Computed values

[HSE12s] monoclinic Sn2Mg2GeO8 in C2, #5 (remark: doubtful): reciprocal of the direction-averaged inverse hole effective mass = 2.668 m_e
[DFT (r2SCAN)] LaBrI2 in P21/m: reciprocal of the direction-averaged inverse hole effective mass = 0.756 m_e
[r2SCAN+D3(BJ)] Mg2SeI2 in R-3m, sheet, 1 layer: reciprocal of the direction-averaged inverse hole effective mass = 0.473 m_e
[vdW-DF3-opt2] tetragonal Sn2ZnBeAs4 in I-4, #82: reciprocal of the direction-averaged inverse hole effective mass = 0.068 m_e
[DFT (r2SCAN)] Hg3Zn3Se3STe2 in Cm: reciprocal of the direction-averaged inverse hole effective mass = 0.126 m_e, alloy formation enthalpy from the Cm parent compounds Hg3Zn3Se4Te2 and Hg3Zn3S4Te2 = -3.828 meV per atom
[r2SCAN+D3(BJ)] Be6SeS5 in P31m: reciprocal of the direction-averaged inverse hole effective mass = 0.813 m_e, Hill-averaged shear modulus G_H = 24.25 GPa, modulus of elasticity (Hill average) = 61.10 GPa, alloy formation enthalpy from the P-3m1 parent compounds BeSe and BeS = 3.275 meV per atom, Hill-averaged Poisson ratio = 0.260
[hybrid DFT (HSE06)] tetragonal TiInAg2CuSe4 in P-42m, #111 (remark: doubtful): reciprocal of the direction-averaged inverse hole effective mass = 1.278 m_e
[DFT (PBEsol)] rhombohedral Lu4SrBa2O9 in R3, #146: reciprocal of the direction-averaged inverse hole effective mass = 1.088 m_e, alloy formation enthalpy from the R3 parent compounds Ba3Lu4O9 and Sr3Lu4O9 = -9.538 meV per atom
[hybrid DFT (HSE06)] triclinic ordered In0.5Al0.5Se in P-1, #2: reciprocal of the direction-averaged inverse hole effective mass = 0.311 m_e
[DFT (r2SCAN)] monoclinic Al2Ga4AsSb5 in C2, #5: reciprocal of the direction-averaged inverse hole effective mass = 0.126 m_e
[revTPSS] tetragonal VGa2PO8 in P-4, #81 (remark: doubtful): reciprocal of the direction-averaged inverse hole effective mass = 8.225 m_e
[GLLB-SC] triclinic Ga2MgSe2Te2 in P1, #1: reciprocal of the direction-averaged inverse hole effective mass = 0.649 m_e
[vdW-DF3-opt1] monoclinic ordered Sr0.5Ca0.5O2 in C2/m, #12: reciprocal of the direction-averaged inverse hole effective mass = 1.231 m_e
[DFT (PBEsol)] monoclinic CdK2SbH in P21/m, #11 (remark: doubtful): reciprocal of the direction-averaged inverse hole effective mass = 0.400 m_e
[DFT (PBEsol)] AlIn4GaP4As2 in Cm: reciprocal of the direction-averaged inverse hole effective mass = 0.120 m_e, alloy formation enthalpy from the Cm parent compounds In5GaP4As2 and Al5GaP4As2 = 14.87 meV per atom
[AM05] monoclinic Y3Ca3P3TeS2 in Cm, #8: reciprocal of the direction-averaged inverse hole effective mass = 0.503 m_e
[DFT (PBEsol)] Tl2O6BrCl in R3m: reciprocal of the direction-averaged inverse hole effective mass = 1.543 m_e, Hill-averaged shear modulus G_H = 9.84 GPa, modulus of elasticity (Hill average) = 25.14 GPa, single-crystal elastic constant C11 = 43.80 GPa, single-crystal elastic constant C12 = 18.31 GPa, single-crystal elastic constant C13 = 13.02 GPa
[DFT-LDA] monoclinic Ga4In2Te5Se in Cm, #8, nanosheet, 2-layer: reciprocal of the direction-averaged inverse hole effective mass = 0.664 m_e
[DFT (r2SCAN)] trigonal Sr3SeS2 in P-3m1, #164: reciprocal of the direction-averaged inverse hole effective mass = 0.591 m_e
[DFT (r2SCAN)] monoclinic Mg2Ge2PSb2As in C2, #5: reciprocal of the direction-averaged inverse hole effective mass = 0.191 m_e, Hill-averaged shear modulus G_H = 25.53 GPa, modulus of elasticity (Hill average) = 65.95 GPa, alloy formation enthalpy from the C2 parent compounds Mg2Ge2PAs3 and Mg2Ge2PSb3 = 23.11 meV per atom, Hill-averaged Poisson ratio = 0.292, polycrystalline longitudinal sound velocity = 4.562 km/s
[DFT (r2SCAN)] tetragonal CdCs2F4 in I4/mmm, #139 (remark: doubtful): reciprocal of the direction-averaged inverse hole effective mass = 1.077 m_e
[DFT-LDA] Zn2Sn2SiGeO10 in C2 (remark: doubtful): reciprocal of the direction-averaged inverse hole effective mass = 2.140 m_e
[optB88-vdW] orthorhombic ordered Cd0.25Mg0.75Te in Pmm2, #25: reciprocal of the direction-averaged inverse hole effective mass = 0.416 m_e
[DFT (r2SCAN)] trigonal ZnCdMg2Se4 in P3m1, #156: reciprocal of the direction-averaged inverse hole effective mass = 0.476 m_e
[r2SCAN+D3(BJ)] monoclinic ordered GaSe0.5S0.5 in P2/m, #10: reciprocal of the direction-averaged inverse hole effective mass = 0.378 m_e
[DFT-LDA] triclinic NbSe2IBr in P-1, #2, nanosheet, 1-layer: reciprocal of the direction-averaged inverse hole effective mass = 1.337 m_e
[TM] NaLiMgZrSe4 in P2/m: reciprocal of the direction-averaged inverse hole effective mass = 0.461 m_e, alloy formation enthalpy from the P2/m parent compounds Na2MgZrSe4 and Li2MgZrSe4 = 16.93 meV per atom
[LAK] triclinic WCaSrO5 in P1, #1 (remark: doubtful): reciprocal of the direction-averaged inverse hole effective mass = 2.952 m_e
[DFT (PBEsol)] Ti5SiO12 in P1 (remark: doubtful): reciprocal of the direction-averaged inverse hole effective mass = 2.511 m_e
[DFT (r2SCAN)] half-Heusler NiZrGe in F-43m, #216: reciprocal of the direction-averaged inverse hole effective mass = 0.537 m_e
[AM05] orthorhombic HgAgSCl in Pmma, #51 (remark: doubtful): reciprocal of the direction-averaged inverse hole effective mass = 1.129 m_e
[DFT (r2SCAN)] rhombohedral AuLaO in R-3m, #166: reciprocal of the direction-averaged inverse hole effective mass = 1.065 m_e